Crystal, Space group, System, Method, Remark, Result, measured
trigonal Ag1 Au1 Co1 Sn2, P3m1, "(11-20) surface plane, 6.5 Å slab", PBEsol, "doubtful: the cells may differ in a second way, such as a distortion that only some of them made, so their differences needn't come from the stated change", surface formation energy 0.85 J/m^2, -
tetragonal Ga1 Zn1 Zr4, I422, "aluminum substitutional on gallium, on 1 of 4 sublattice sites", OFR2, doubtful: it includes the strain energy of another functional's geometry, ΔE_sub 0.43 eV, -
L12 Fe3Al, Pm-3m, -, PBEsol, -, magnetization M 1.69 Bohr magnetons per atom, Fe3Al (Fm-3m): saturation moment per atom 1.3 μB
Au2Cu3InSn6, P-3m1, "(10-10) surface, 11.2 Å film", HSE12, -, electronic density of states near the Fermi level (within about 0.2 eV) 0.296 states/eV per atom, -